CsLaS2 in R-3m, rhombohedral, +3% (0001) biaxial strain
functional: PBEsol
ε⊥ (normal to the (0001) plane): -2.218 %